First-principles data

formula	system	functional	remark	integrated IR absorption intensity per cell, polarised along the surface normal [km/mol]
adsorbate-free Si(001)-(2x1)	band of the umbrella of CH3 bonded to Si (one mode per cell) at the reacting site after the step SiH3CH3(g) → SiH2CH3* + H* (at the two atoms of one dimer (bare Si and bare Si)), 2.4 nm² cell	DFT-PBEsol	not checked against measurements; the product may have lower forms	2.2
amorphous SiO2 with 4.1 OH per nm²	band of the rock of CH3 bonded to N (mixed with the antisymmetric deformation of CH3 bonded to N; the highest in wavenumber of 4 such; one mode per cell) at the reacting site after the step O-H* + O-Hf(C5H5)(NMe2)2* → (O)2Hf(C5H5)(NMe2)* + HNMe2 (earlier: HfCp(NMe2)3 binds at O-H and loses NMe2 as HNMe2), 1.5 nm² cell	rev-vdW-DF2	not checked against measurements; one small patch, and a learned potential made the glass; the product may have lower forms	1.5